Calculated properties

* PbHfO3 (space group Amm2), in the unit cell of PbTiO3: DFT (PBE) mean nearest-neighbour distance 2.066 Å, average distance from the Hf site to its 4 nearest neighbors 1.981 Å